First-principles data

optB88-vdW//r²SCAN+rVV10 gives the reaction [C2H6N]* + HfCl4 → Cl* + [C2H6N]HfCl3* at a full inhibitor layer of (dimethylamino)trimethylsilane (bound by SiMe3(NMe2) → SiC3H9* + C2H6N*; 1.2 per nm²) on W(110), with half a layer of O in threefold hollows (2×1) (1.70 nm² cell) (remark: not checked against measurements; a higher saddle may lie on the way; an unconfirmed saddle; other bonds change too) a TS energy relative to separated reactants of -0.50 eV and an energy barrier with respect to the adsorbed state of 1.08 eV.
ωB97M-V//r²SCAN+rVV10 gives the reaction [C8H17O3P]H* + MoO2Cl2 → [C8H17O3P]MoO2Cl* + HCl at a full inhibitor layer of octylphosphonic acid (bound by OctPO3H2 + OH* → PC8H18O3* + H2O; 4.1 per nm²) on amorphous SiO2 with 4.1 OH per nm² (1.45 nm² cell) (remark: not checked against measurements; an unconfirmed saddle; one patch of a glass that a learned potential made; the slab has a lower form) a TS energy relative to separated reactants of 0.26 eV and an energy barrier with respect to the adsorbed state of 0.81 eV.